DFT results

Crystal	Space group	Case	Functional	Standard deviation of the fluorine adsorption energy over the BEEF-vdW ensemble [eV]
Ni$_{12}$P$_{7}$Zr$_{2}$(12$\bar{3}$1) slab	P$\bar{6}$	slab: large	the study of adsorption in BEEF-vdW (on RPBE's structures)	0.21